Formula, Space group, System, Theory, Result
A15 GaNb3, -, -, DFT-r2SCAN, density ρ 8.41 g cm⁻³; decomposition energy ΔE_d (compound minus competing phases) 45 meV per atom; cohesion energy 5.75 eV per atom; D(E_F) 1.54 per eV per atom
cubic intermetallic TiIr2Be, #225, -, DFT-r2SCAN, density ρ 14.13 g cm⁻³; decomposition energy ΔE_d (compound minus competing phases) -43 meV per atom; cohesion energy 6.57 eV per atom; D(E_F) 0.02 per eV per atom
tetragonal Be5SeS4, #119, temperature: 300, Boltzmann equation in the hybrid HSE06, "average κ_L at 300 K (HSE06, BTE) 78.23 W m-1 K-1; lattice thermal conductivity along the least conductive direction at 300 K (BTE, HSE06) 42.77 W m-1 K-1; ratio of maximum to minimum directional lattice thermal conductivity at 300 K from the Boltzmann transport equation with HSE06 2.24; phonon ⟨Γ/ω⟩ at 300 K (HSE06, BTE) 0.29 %; κ_C/(κ_P + κ_C) at 300 K (phonon BTE, HSE06) 0.24 %"
TaNbGeSi3, P4mm, -, DFT-r2SCAN, density ρ 7.96 g cm⁻³; decomposition energy ΔE_d (compound minus competing phases) 121 meV per atom; cohesion energy 5.72 eV per atom; D(E_F) 0.27 per eV per atom